First-principles data

Ag3Br2I (I4/mmm), (110) surface, 5.8 Å film by DFT-PBEsol → electron affinity (EA) 4.2 eV